W2C (#162), N bound to the C vacancy, energetically preferred C site, 6 W in the coordination shell of N; RPBE on rescaled r2SCAN geometries (remark: not checked against measurements; the lowest interstitial has a host atom off its site, which may take a high barrier to reach; in the undisturbed crystal it would dissolve less, bind to vacancies more strongly and perhaps move faster; includes the vacancy's move to another kind of site); binding energy of interstitial N to the vacancy (positive if they attract, without zero-point energy) 1.10 eV; binding energy of interstitial N to the vacancy (positive if they attract, with zero-point energy from r2SCAN) 1.10 eV
NbAl3 (I4/mmm), N trapped at a vacancy of Al, the lowest of the inequivalent Al sites, N next to 3 Al and 2 Nb; DFT-r2SCAN (remark: not checked against measurements); binding energy of interstitial N to the vacancy (positive if they attract, without zero-point energy) 1.37 eV; binding energy of interstitial N to the vacancy (positive if they attract, with zero-point energy) 1.36 eV
Ta2AlC (P63/mmc), N trapped at a vacancy of Al, N next to 3 Al and 2 Ta; DFT-r2SCAN (remark: not checked against measurements; a site further from the vacancy may bind it more); binding energy of interstitial N to the vacancy (positive if they attract, without zero-point energy) -0.14 eV; binding energy of interstitial N to the vacancy (positive if they attract, with zero-point energy) -0.14 eV
TaSi2 (P6222), N trapped at a vacancy of Ta, N next to 4 Si; DFT-r2SCAN (remark: not checked against measurements); binding energy of interstitial N to the vacancy (positive if they attract, without zero-point energy) 0.98 eV; binding energy of interstitial N to the vacancy (positive if they attract, with zero-point energy) 1.00 eV